Calculated properties

formula & space group & functional & calculated band gap [eV] \\
\hline
CuMnF$_4$ & Pc, No. 7 & r²SCAN+U & 1.05 \\